When Ag0.5Au0.5 (alloy, Fm-3m) is measured, the formation enthalpy is -0.95 kcal/mol (solid solution). At the DFT (r2SCAN) level, rhombohedral AgAu [No. 166] shows a formation energy from the elements of -0.06 eV/atom.

At the rev-vdW-DF2 level, monoclinic Cl2H2O [No. 8] shows a formation energy from the elements of -0.65 eV/atom.

At the r²SCAN+U level, Sr2NiRhO6 [R-3] shows a formation energy from the elements of -1.91 eV/atom.

At the r²SCAN+U+rVV10 level, monoclinic H3O3V [No. 9] shows a formation energy from the elements of -1.61 eV/atom.

At the PBE0 level, KSc(SO4)2 [C2/m] shows a formation energy from the elements of -2.13 eV/atom.

At the r²SCAN+U level, monoclinic CaF6Fe [No. 5] shows a formation energy from the elements of -2.90 eV/atom.

At the DFT (PBE) level, orthorhombic Cl2Lu3NaO4 [No. 63] shows a formation energy from the elements of -2.75 eV/atom.

At the hybrid DFT (HSE06) level, trigonal O6PbTa2 [No. 162] shows a formation energy from the elements of -2.59 eV/atom.

When FeTiO3 (R-3) is measured, the formation enthalpy is -288.5 kcal/mol (ilmenite). According to DFT (r2SCAN), ilmenite FeTiO3 [R-3] has a formation energy from the elements of -2.54 eV/atom.

According to r²SCAN+rVV10, tetragonal Al2Se2Te [No. 109] has a formation energy from the elements of -0.85 eV/atom.

According to HSEsol, monoclinic BiCl6Cs2In [No. 12] has a formation energy from the elements of -1.50 eV/atom.

According to DFT (r2SCAN), tetragonal PPt5Yb [No. 123] has a formation energy from the elements of -0.80 eV/atom.

According to r²SCAN+rVV10, tetragonal As2CsGa3S2 [No. 119] has a formation energy from the elements of -0.80 eV/atom.

According to r²SCAN+rVV10, K2PdP2 [Cmcm] has a formation energy from the elements of -0.41 eV/atom.

At the DFT (PBE) level, CsKNaSb [P-3m1] shows a formation energy from the elements of -0.43 eV/atom.

According to DFT (r2SCAN), monoclinic CsO6UV [No. 14] has a formation energy from the elements of -2.94 eV/atom.

At the r²SCAN+rVV10 level, monoclinic Cs3F4S2Sb [No. 7] shows a formation energy from the elements of -2.19 eV/atom.

According to DFT (r2SCAN), monoclinic FeO5SiTi [No. 15] has a formation energy from the elements of -2.71 eV/atom.

According to DFT (r2SCAN), orthorhombic AuBa [No. 62] has a formation energy from the elements of -0.79 eV/atom.

At the r²SCAN+U level, orthorhombic Ca2NiO6P [No. 36] shows a formation energy from the elements of -2.62 eV/atom.

According to DFT (PBE), monoclinic BiO4V [No. 8] has a formation energy from the elements of -1.91 eV/atom.

At the DFT (r2SCAN) level, orthorhombic Al3Ba [No. 63] shows a formation energy from the elements of -0.26 eV/atom.

According to DFT (r2SCAN), RbYTe2 [R-3m] has a formation energy from the elements of -1.67 eV/atom.

According to DFT (PBEsol), orthorhombic BeIrTa [No. 62] has a formation energy from the elements of -0.56 eV/atom.